Simulation summary

| Compound | Space group | Method | Result |
|---|---|---|---|
| TiNb2Al | Ama2 | r²SCAN | theoretical density 6.30 g/cm^3; energy relative to competing phases 49 meV/atom; atomisation energy per atom 5.52 eV atom⁻¹; density of states at the Fermi energy 1.20 per eV per atom |
| Nb5Ti4Li5SiO25 | No. 1 | r²SCAN | theoretical density 3.94 g/cm^3; energy relative to competing phases 74 meV/atom; atomisation energy per atom 6.26 eV atom⁻¹ |
| Cu2CdGeSeS3 | Cm | r²SCAN | theoretical density 4.92 g/cm^3; energy relative to competing phases 14 meV/atom; atomisation energy per atom 3.51 eV atom⁻¹ |
| W3TeO12 | No. 1 | r²SCAN+U | theoretical density 7.16 g/cm^3; energy relative to competing phases 22 meV/atom |
| RuPbBa3O6 | No. 167 | r²SCAN | theoretical density 7.28 g/cm^3; energy relative to competing phases 39 meV/atom; atomisation energy per atom 5.12 eV atom⁻¹ |
| NiFeGe2P6 | No. 5 | r²SCAN | theoretical density 4.72 g/cm^3; energy relative to competing phases 172 meV/atom; atomisation energy per atom 3.89 eV atom⁻¹; density of states at the Fermi energy 0.27 per eV per atom |
| YGe3 | No. 63 | GGA-PBEsol | theoretical density 6.36 g/cm^3; energy relative to competing phases -2 meV/atom; density of states at the Fermi energy 0.30 per eV per atom |
| GaInMgTe2Se2 | No. 1 | r²SCAN+rVV10 | theoretical density 4.95 g/cm^3; energy relative to competing phases 42 meV/atom; atomisation energy per atom 3.30 eV atom⁻¹ |
| Ti2O2N | No. 15 | r²SCAN | theoretical density 4.54 g/cm^3; energy relative to competing phases 96 meV/atom; atomisation energy per atom 6.65 eV atom⁻¹; density of states at the Fermi energy 0.43 per eV per atom |
| BaBeSi | P-6m2 | r²SCAN+rVV10 | theoretical density 4.03 g/cm^3; atomisation energy per atom 3.90 eV atom⁻¹; density of states at the Fermi energy 0.211 per eV per atom |
| Mg3Ca3Li2NaSbAs2Te3 | No. 129 | r²SCAN | theoretical density 3.71 g/cm^3; energy relative to competing phases 34 meV/atom; atomisation energy per atom 3.28 eV atom⁻¹ |
| Sn3Rh4LaSb9 | No. 146 | r²SCAN+rVV10 | theoretical density 8.24 g/cm^3; energy relative to competing phases -13 meV/atom; atomisation energy per atom 4.28 eV atom⁻¹; density of states at the Fermi energy 0.00 per eV per atom |